ordered NaTa₀.₅Nb₀.₅O₃ in Fm3̄m by DFT-r2SCAN -> E_f -2.84 eV atom⁻¹
TiNbO4 in Cmmm, (100) surface, 6.6 Å film by DFT (LDA) -> density of states within about 0.2 eV of the Fermi energy 0.457 states/eV per atom
ordered In₀.₅Ga₀.₅AlO₃ in R3 by DFT-PBEsol -> length of lattice vector a 5.035 angstrom, c 13.42 angstrom
Ge5Si3 in Cm, B substituting for Si (site 3 of 3), 1 in 12 by DFT-PBEsol -> theoretical largest spacing between adjacent energy levels near the Fermi level 0.360 eV, theoretical electronic gap between occupied and empty levels 0.000 eV
Ta2Nb4C3 in Cm, neutral Nb vacancy (site 4 of 4), 27-atom cell, from the pure elements by optB88-vdW (remark: doubtful: it includes the strain energy of another functional's geometry) -> E_form 4.32 eV
La2Al2I in P63/mmc, neutral I vacancy, 40-atom cell, from the pure elements by PET-MAD-S 1.6 (machine-learned potential) -> E_form 4.11 eV
cubic aluminum phosphide, Zn_{Al} defect, 1 out of 16 by PET-OMAD-S (machine-learned potential) -> substitution energy E_sub 1.26 eV
Zn₂MgO₃(010) slab in Imm2, thickness t = 9.8 Å by DFT-r2SCAN -> electron affinity 4.02 eV
ordered Ga₀.₂Al₀.₈P in I4̄ by DFT-PBE (remark: without LO-TO splitting) -> highest phonon wavenumber at q = 0 (without LO–TO splitting) 428 cm^-1
MgSiP₂ (magnesium silicon phosphide) in Pna2₁, (010) face, thickness t = 12.1 Å by r2SCAN+rVV10 -> ionisation energy 5.88 eV
A15 OsMo₃, Os_{Mo} (q = 0) defect, 32-site supercell, μ_Mo at the Mo-rich limit by DFT-r2SCAN -> E_form 0.30 eV
rock-salt LiCl in Fm-3m, (110) surface, 14.3 Å film by DFT-r2SCAN -> surface formation energy 0.39 J m⁻²